Computed values

Within PBEsol on rescaled r2SCAN geometries, the bound P–vacancy pair, with the vacancy on the N site, in hafnium(III) nitride (#225) (nearest neighbors of P: 6 Hf) (remark: not checked against measurements; the small cell strains the interstitial, raising its energy) is found to have an interstitial P–vacancy binding energy without zero-point correction (positive = attractive) of 5.94 eV and a trapping energy of interstitial phosphorus at the vacancy (positive if trapping is favourable, including r2SCAN zero-point energy) of 5.94 eV.